DFT results

compound  case  method  remark  result
clean Ru(0001)  reaction Ru(acac)3 → Ru(acac)2* + acac* (Ru(acac)3 = tris(acetylacetonato)ruthenium) at a full inhibitor layer of aniline (bound by aniline → C6H6N* + ½ H2; 1.9 per nm²), 1.57 nm² periodic slab model  r²SCAN+rVV10  not checked against measurements  reaction energy before product desorption, relative to the separated reactants -0.34 eV
bare W(110)  (diisopropylamino)silane adsorbed on a full inhibitor layer of aniline (bound by aniline → C6H6N* + ½ H2; 2.7 per nm²), less one molecule per cell,, 1.48 nm² cell  optB88-vdW//r²SCAN+rVV10  not checked against measurements  adsorption energy for molecular (undissociated) adsorption, negative if favourable -3.24 eV